Calculated properties

reaction MoH2Cp2(g) + 7 CH3OH(g) → Mo(s) + 7 CO(g) + 10 CH4(g) | rev-vdW-DF2 (remark: this method missed its lab check, putting depositions too far uphill) | electronic reaction energy: -0.75 eV | reaction free energy with each gas at 1 bar (200 °C): -7.60 eV | reaction free energy with each gas at 1 bar (300 °C): -8.86 eV | reaction free energy with each gas at 1 bar (400 °C): -10.10 eV